{"formula": "hcp Sn", "case": "(0001) face, 10.7 Å slab", "measured": "bulk Sn (α (gray tin)): band gap 0.0 eV", "xc": "hybrid DFT (HSE06)", "calculated E_gap [eV]": 0.0}
{"formula": "Ti₄NbAl₁₁", "sg": "No. 99", "case": "Zr_Nb, 1 out of 4", "xc": "DFT (r2SCAN)", "a-axis lattice constant [Å]": 3.916, "c [Å]": 16.52, "average of the 12 shortest interatomic distances from the doping site [Å]": 2.865, "volume change per atom [%]": 0.553}
{"formula": "CuIrS₂", "sg": "No. 12", "xc": "HLE16", "remark": "doubtful", "average electron effective mass [mₑ]": 0.39}
{"formula": "Zr3Ti2Ag", "sg": "P4/mmm", "case": "(110) surface, 8.7 Å film", "xc": "DFT-PBEsol", "workfunction [eV]": 3.9}
{"formula": "Ag2Zn2Sn", "sg": "P4/mbm", "case": "(100) surface, 11.7 Å film", "xc": "vdW-DF3-opt1", "calculated E_gap [eV]": 0.0}
{"formula": "CaRuNiSi2", "sg": "I-4m2", "case": "Zr substituting for Ca, 1 in 5", "xc": "HSEsol", "density of states within about 0.4 eV of the Fermi energy [states/eV per atom]": 0.290}
{"formula": "ZrTiZn4", "sg": "F-43m", "case": "neutral Zn vacancy, 24-atom cell", "xc": "DFT-PBEsol", "remark": "doubtful", "total magnetic moment per cell [μB]": 8.263}
{"formula": "HfTiGe", "sg": "No. 139", "case": "neutral Ge_Hf, 30-atom supercell, referenced to the pure elements", "xc": "DFT (r2SCAN)", "formation energy [eV]": 3.2}
{"formula": "InAl₃B₂As₆", "sg": "No. 1", "case": "Ga_B (site 1 of 2), 1 out of 8", "xc": "HSE12", "calculated max. energy gap near EF [eV]": 0.926, "calculated HOMO-LUMO gap [eV]": 0.926}
{"formula": "Ba₃Sr₃TiO₈", "sg": "No. 12", "xc": "rigid-ion Morse (force field)", "remark": "doubtful: the cell and its end members may not have kept one structure", "mixing energy relative to Sr₆TiO₈ and Ba₆TiO₈ in the Fm-3m structure [meV per atom]": 21.27}
{"formula": "Zr₄N₅", "sg": "No. 12", "xc": "PET-MAD-S 1.6 (machine-learned potential)", "average volume per atom [Å³/atom]": 13}
{"formula": "NbTi₅C₆", "sg": "No. 10", "case": "neutral Vac_C (site 1 of 4), 24-atom supercell, referenced to the pure elements", "xc": "hybrid DFT (HSE06)", "remark": "doubtful: it includes the strain energy of another functional's geometry", "formation energy [eV]": 1.2}
{"formula": "Mg₃Pt₃Zn₂", "sg": "No. 193", "case": "Hg_Zn, 1 out of 8", "xc": "DFT (LDA)", "density of states within about 0.4 eV of the Fermi energy [states/eV per atom]": 0.351}
{"formula": "ZnSiO3", "sg": "Ibam", "case": "Ga substituting for Si, 1 in 8", "xc": "r2SCAN+rVV10", "total magnetic moment per cell [μB]": 1, "largest on-site spin moment [μB]": 0.410}
{"formula": "FeCoNi₈", "sg": "No. 83", "xc": "AM05", "calculated E_gap [eV]": 0.0}
{"formula": "Sr₂PtNi₃Sb₄", "sg": "No. 115", "case": "neutral Vac_Sb (site 1 of 3), 30 atoms per supercell", "xc": "BEEF-vdW", "density of states within about 0.4 eV of the Fermi energy [states/eV per atom]": 0.591}